Simulation summary

compound, space group, theory, formation energy from the elements [eV per atom]
Li4US5, "I4/m, no. 87", r2SCAN meta-GGA, -1.5